Q: What does r²SCAN give for CaMgC4 (Cmmm, no. 65)?
A: The volume per atom is 15.1 Å^3/atom.

Task: estimate the RPA@r2SCAN result for layered α-LiAlO2.
Answer: ΔE_f -3.05 eV atom⁻¹
Experimentally, LiAlO2 (phase not stated) has a formation enthalpy of -1188.7 kJ/mol, or -3.0799 eV/atom (298 K).